Simulation summary

Calculations on orthorhombic NiSi (Pnma, no. 62) (MnP prototype, b < a < c setting, pure shear stress on (100) along [010], other strains free to relax) with RPBE (remark: not well converged with the k-mesh, so an early peak may not be real) yield a shear stress based on instantaneous area at a shear strain γ of 1.4% of 1.66 GPa, a shear stress based on instantaneous area at a shear strain γ of 3.5% of 4.10 GPa, a shear stress based on instantaneous area at a shear strain γ of 7% of 7.92 GPa, a shear stress based on instantaneous area at a shear strain γ of 8.8% of 9.64 GPa and a shear stress based on instantaneous area at a shear strain γ of 9.6% of 10.4 GPa.
With PBEsol, we obtain for W (Im-3m) (in shear on (001) along [100], other stresses relaxed) a shear stress based on instantaneous area at a shear strain γ of 1.4% of 2.07 GPa, a shear stress based on instantaneous area at a shear strain γ of 3.5% of 5.26 GPa, a shear stress based on instantaneous area at a shear strain γ of 7% of 10.5 GPa, a shear stress based on instantaneous area at a shear strain γ of 10.5% of 15.8 GPa, a shear stress based on instantaneous area at a shear strain γ of 14% of 20.8 GPa and a shear stress based on instantaneous area at a shear strain γ of 17.5% of 25.0 GPa.
With r²SCAN, we obtain for TaN (P-6m2) (WC-type structure, in shear on (11-22) along [11-2-3], other stresses relaxed) a shear stress based on instantaneous area at a shear strain γ of 21% of 49.7 GPa, a shear stress based on instantaneous area at a shear strain γ of 24.5% of 52.4 GPa and a shear stress based on instantaneous area at a shear strain γ of 28% of 51.3 GPa.
With rev-vdW-DF2, we obtain for hexagonal C (P63/mmc, no. 194) (graphite-type structure, (0001)[2-1-10] shear, all other stress components relaxed) (remark: so low a stress is rough, and there may be a later peak) a shear stress based on instantaneous area at a shear strain γ of 17.5% of 0.04 GPa.
With r²SCAN, we obtain for an ordered alloy with Bi substituting for 1 of 16 Si atoms in Si (Fd-3m, no. 227) (electrically neutral F-43m cell of Si15Bi, shear loading along [11-2] on (111), fully relaxed apart from the imposed shear) a shear stress based on instantaneous area at a shear strain γ of 21% of 6.05 GPa, a shear stress based on instantaneous area at a shear strain γ of 24.5% of 6.76 GPa, a shear stress based on instantaneous area at a shear strain γ of 28% of 7.13 GPa, a shear stress based on instantaneous area at a shear strain γ of 31.5% of 7.38 GPa, a shear stress based on instantaneous area at a shear strain γ of 35% of 7.50 GPa and a shear stress based on instantaneous area at a shear strain γ of 38.5% of 7.58 GPa.
Calculations on Ta (Im-3m) (in shear on (112) along [11-1], other stresses relaxed) with r²SCAN yield a shear stress based on instantaneous area at a shear strain γ of 11.4% of 4.56 GPa, a shear stress based on instantaneous area at a shear strain γ of 12.2% of 4.66 GPa, a shear stress based on instantaneous area at a shear strain γ of 14% of 5.45 GPa, a shear stress based on instantaneous area at a shear strain γ of 17.5% of 7.63 GPa, a shear stress based on instantaneous area at a shear strain γ of 21% of 9.72 GPa and a shear stress based on instantaneous area at a shear strain γ of 24.5% of 10.9 GPa.
Calculations on AlN (P63mc) (wurtzite structure, in shear on (10-10) along [0001], other stresses relaxed) with PBEsol yield a shear stress based on instantaneous area at a shear strain γ of 1.4% of 1.56 GPa, a shear stress based on instantaneous area at a shear strain γ of 3.5% of 3.89 GPa, a shear stress based on instantaneous area at a shear strain γ of 7% of 7.73 GPa, a shear stress based on instantaneous area at a shear strain γ of 10.5% of 11.5 GPa, a shear stress based on instantaneous area at a shear strain γ of 14% of 15.0 GPa and a shear stress based on instantaneous area at a shear strain γ of 17.5% of 18.4 GPa.
Calculations on cubic Cu (Fm-3m, no. 225) ((111)[11-2] shear at a constant hydrostatic pressure of 4 GPa, other stress components relaxed, stress and strain relative to the hydrostatic state) with RPBE yield a shear stress based on instantaneous area at a shear strain γ of 1.4% of 0.45 GPa, a shear stress based on instantaneous area at a shear strain γ of 3.5% of 1.02 GPa, a shear stress based on instantaneous area at a shear strain γ of 7% of 1.71 GPa, a shear stress based on instantaneous area at a shear strain γ of 10.5% of 2.07 GPa, a shear stress based on instantaneous area at a shear strain γ of 12.2% of 2.14 GPa and a shear stress based on instantaneous area at a shear strain γ of 14% of 2.15 GPa.
Calculations on cubic Rh (Fm-3m, no. 225) (sheared along [11-2] on (111) with all other stress components relaxed to a constant 2 GPa hydrostatic tension, stress and strain in excess of their hydrostatic values) with RPBE yield a shear stress based on instantaneous area at a shear strain γ of 15.1% of 10.9 GPa, a shear stress based on instantaneous area at a shear strain γ of 17.5% of 10.6 GPa and a shear stress based on instantaneous area at a shear strain γ of 21% of 8.94 GPa.
Calculations on AlAs (F-43m) (in shear on (111) along [1-10], other stresses relaxed) with RPBE yield a shear stress based on instantaneous area at a shear strain γ of 1.4% of 0.46 GPa, a shear stress based on instantaneous area at a shear strain γ of 3.5% of 1.13 GPa, a shear stress based on instantaneous area at a shear strain γ of 7% of 2.23 GPa, a shear stress based on instantaneous area at a shear strain γ of 10.5% of 3.24 GPa, a shear stress based on instantaneous area at a shear strain γ of 14% of 4.13 GPa and a shear stress based on instantaneous area at a shear strain γ of 17.5% of 4.90 GPa.
Calculations on cubic Ir (Fm-3m, no. 225) ((111)[11-2] shear at a constant hydrostatic pressure of 8 GPa, other stress components relaxed, stress and strain relative to the hydrostatic state) with PBEsol (remark: past the first instability in r2SCAN) yield a shear stress based on instantaneous area at a shear strain γ of 12.2% of 21.1 GPa, a shear stress based on instantaneous area at a shear strain γ of 14% of 22.0 GPa, a shear stress based on instantaneous area at a shear strain γ of 15.5% of 22.2 GPa, a shear stress based on instantaneous area at a shear strain γ of 17.5% of 21.8 GPa and a shear stress based on instantaneous area at a shear strain γ of 21% of 17.7 GPa.
Calculations on cubic Ge (Fd-3m, no. 227) (fully relaxed (110)[001] shear deformation) with PBEsol yield a shear stress based on instantaneous area at a shear strain γ of 1.4% of 0.82 GPa, a shear stress based on instantaneous area at a shear strain γ of 3.5% of 2.05 GPa, a shear stress based on instantaneous area at a shear strain γ of 7% of 4.02 GPa, a shear stress based on instantaneous area at a shear strain γ of 10.5% of 5.81 GPa, a shear stress based on instantaneous area at a shear strain γ of 14% of 7.57 GPa and a shear stress based on instantaneous area at a shear strain γ of 17.5% of 8.91 GPa.